| formula | symmetry | system | method | remark | result |
|---|---|---|---|---|---|
| Ta2SnO6 | C2/m, #12 | (001) in-plane biaxial strain of -2.4% | HSE06 hybrid DFT | - | calculated minimum direct energy gap 3.719 eV |
| In7P6Sb | Cm | - | evGW0@r2SCAN | - | calculated minimum direct energy gap 0.826 eV |
| CuCNO | P63mc | - | r2SCAN meta-GGA | - | calculated minimum direct energy gap 1.737 eV |
| C6H10S6 | C2, #5 | pressurized to 6 GPa | r2SCAN+rVV10 | - | calculated minimum direct energy gap 1.526 eV |
| NaAlSnPbO6 | R3, #146 | - | HSE06 hybrid DFT | - | calculated minimum direct energy gap 2.503 eV |
| ScPS4 | P-1 | - | HSE06+D3(BJ) | - | calculated minimum direct energy gap 2.933 eV |
| KIrTe2 | R-3m, #166 | - | DD-r2SCANH | - | calculated minimum direct energy gap 1.678 eV |
| CaAl2As2 | R-3m, #166 | shear strain of +5.4% between the [1-100] and [11-20] directions | HSE06 hybrid DFT | - | calculated minimum direct energy gap 1.479 eV; strain energy 10.78 meV per atom; shearing stress (τ) 2.741 GPa |
| HfZr2Pt4Bi4 | I-42m, #121 | shear strain of +2.25% between the [100] and [001] directions | HSE06 hybrid DFT | doubtful: two programs disagree under PBEsol | calculated minimum direct energy gap 1.087 eV |
| C2H2N2S2 | Pbca | at 1.5 GPa | GW (G0W0 from r2SCAN) | - | calculated minimum direct energy gap 4.851 eV |
| MgMoN2 | P63/mmc | +3% biaxial strain in the (0001) plane, other dimensions held | r2SCAN meta-GGA | - | calculated minimum direct energy gap 1.677 eV |
| C7H6As2 | P21 | - | r2SCAN+rVV10 | - | calculated minimum direct energy gap 2.101 eV |